Computed values

We ran PBE+D3(BJ) on CdI2-type HfSe₂ (under biaxial strain of -1.6% in the (0001) plane) and found that its strain normal to the (0001) plane is 0.592 %. We ran PBEsol on ordered CrW₀.₅Mo₀.₅N₂ (P3m1) (under biaxial strain of -3.6% in the (0001) plane) (remark: doubtful) and found that its strain normal to the (0001) plane is 2.035 %. When WMoTe4 (P-6m2) (-1.5% biaxial strain in the (0001) plane) is calculated with rev-vdW-DF2, the strain normal to the (0001) plane is 0.748 %. When MoSTe (P3m1) (under biaxial strain of +2.4% in the (0001) plane) is calculated with PBE+D3(BJ), the strain normal to the (0001) plane is -1.034 %. We ran PBE on MgZn4S5 (R3m) (-1.5% biaxial strain in the (0001) plane) and found that its strain normal to the (0001) plane is 0.949 %. We ran rev-vdW-DF2 on CoNbSe4 (P-6m2) (-0.5% biaxial strain in the (0001) plane) and found that its strain normal to the (0001) plane is 0.381 %. We ran PBEsol on Co₂Ni₃Si₁₀ (R3̄m) (under biaxial strain of +0.8% in the (0001) plane) and found that its strain normal to the (0001) plane is -0.527 %. We ran PBEsol on ordered In₀.₅Al₀.₅Bi (R3m) (under biaxial strain of +0.8% in the (0001) plane) and found that its strain normal to the (0001) plane is -0.532 %. We ran PBE+D3(BJ) on In₂S₃ (R3̄m) (under biaxial strain of +1.5% in the (0001) plane) and found that its strain normal to the (0001) plane is -1.349 %. We ran PBE on ordered FeGe₀.₂₅Si₀.₇₅ (R3) (under biaxial strain of +2% in the (0001) plane) and found that its strain normal to the (0001) plane is -1.252 %. When ordered W₀.₅Mo₀.₅S₁.₇₅Se₀.₂₅ (P3m1) (under biaxial strain of +2% in the (0001) plane) is calculated with PBE+D3(BJ), the strain normal to the (0001) plane is -0.659 %. We ran PBE+D3(BJ) on Hf₂ZrSSe₅ (P3m1) (under biaxial strain of +1% in the (0001) plane) and found that its strain normal to the (0001) plane is -0.409 %. We ran PBE+D3(BJ) on BiVSe₄ (P6̄m2) (under biaxial strain of +0.5% in the (0001) plane) and found that its strain normal to the (0001) plane is -0.373 %. We ran PBEsol on Ga₈P₃NAs₄ (R3m) (under biaxial strain of +0.75% in the (0001) plane) and found that its strain normal to the (0001) plane is -0.350 %. We ran PBE on K2TaNbO6 (R3m) (+4.5% biaxial strain in the (0001) plane) and found that its strain normal to the (0001) plane is -1.554 %. We ran PBE+D3(BJ) on 2H β-GaSe (under biaxial strain of +1.6% in the (0001) plane) and found that its strain normal to the (0001) plane is -0.918 %. When ordered Hg₀.₅Zn₀.₅S (P3m1) (under biaxial strain of -1.2% in the (0001) plane) is calculated with PBEsol, the strain normal to the (0001) plane is 0.900 %. When Mo4S7Se (P3m1) (-0.5% biaxial strain in the (0001) plane) is calculated with PBE+D3(BJ), the strain normal to the (0001) plane is 0.177 %. We ran PBEsol on wurtzite MgTe (P63mc) (-2.4% biaxial strain in the (0001) plane) and found that its strain normal to the (0001) plane is 2.203 %. When TiCoNi₂Al₂ (P3m1) (under biaxial strain of +2% in the (0001) plane) is calculated with PBE, the strain normal to the (0001) plane is -1.090 %. When ordered W₀.₅Mo₀.₅SSe (P6̄m2) (under biaxial strain of +3% in the (0001) plane) is calculated with PBE+D3(BJ), the strain normal to the (0001) plane is -1.024 %. We ran PBE on ordered In₀.₅Ga₀.₅N (R3m) (under biaxial strain of -3.6% in the (0001) plane) and found that its strain normal to the (0001) plane is 1.892 %. We ran PBE on C2Si (P3m1) (-3.6% biaxial strain in the (0001) plane) and found that its strain normal to the (0001) plane is 0.782 %. When Ta₂NbMoP₄ (P3m1) (under biaxial strain of +3% in the (0001) plane) is calculated with r²SCAN, the strain normal to the (0001) plane is -2.051 %. When W3MoSe8 (P-6m2) (+0.5% biaxial strain in the (0001) plane) is calculated with PBE+D3(BJ), the strain normal to the (0001) plane is -0.193 %. When Rh₃Co₇ (P3m1) (under biaxial strain of -2% in the (0001) plane) is calculated with PBEsol, the strain normal to the (0001) plane is 1.233 %. We ran PBE+D3(BJ) on Pt₃SSe₅ (P3m1) (under biaxial strain of -1.5% in the (0001) plane) and found that its strain normal to the (0001) plane is 2.344 %. When Si₂CGe (R3m) (under biaxial strain of +1% in the (0001) plane) is calculated with PBE, the strain normal to the (0001) plane is -0.474 %. When YGaN₂ (P3m1) (under biaxial strain of -2.4% in the (0001) plane) is calculated with PBEsol, the strain normal to the (0001) plane is 2.634 %. When Mg₂TiGeO₆ (R3) (under biaxial strain of +1.6% in the (0001) plane) is calculated with PBE, the strain normal to the (0001) plane is -0.957 %. We ran PBEsol on Si-XII (under biaxial strain of +1% in the (0001) plane) and found that its strain normal to the (0001) plane is -0.581 %. When Hf2WMo2C5 (R-3m) (-1% biaxial strain in the (0001) plane) is calculated with PBEsol, the strain normal to the (0001) plane is 0.870 %.